First-principles data

* amorphous SiO2 with 4.1×10¹⁴ OH/cm², reaction O-H* + CoCp(CO)2 → O-Co(CO)2* + CpH (CoCp(CO)2 = dicarbonyl(cyclopentadienyl)cobalt) at a full inhibitor layer of acetic acid (bound by AcOH + OH* → C2H3O2* + H2O; 3.4 per nm²), less one molecule per cell,, surface cell area 1.45 nm², p = 10 Pa: transition-state theory on rev-vdW-DF2//r2SCAN+rVV10 (remark: not checked against measurements; one patch of a glass that a learned potential made; the slab has a lower form; with estimated vibrations) log10 of the rate constant of the reaction from the adsorbed state in s⁻¹ (250 °C) -6.2
* amorphous HfO2 surface with 6.7 F atoms per nm², reaction Ru(EtCp)2 → Ru(EtCp)* + EtCp* (Ru(EtCp)2 = bis(ethylcyclopentadienyl)ruthenium) at a full inhibitor layer of aniline (bound by aniline → aniline*; 3.3 per nm²), surface cell area 1.19 nm², p = 10 Pa: transition-state theory on HSE06-D3(BJ)//r2SCAN+rVV10 (remark: not checked against measurements; from a constrained structure, not a true saddle; one patch of a glass that a learned potential made; the slab has a lower form; with estimated vibrations) log10 of the rate constant of the reaction from the adsorbed state in s⁻¹ (250 °C) -34.1